Computed values

Task: estimate the DFT-PBEsol result for Pd6TeSe3 (R3).
Answer: bulk modulus 103 GPa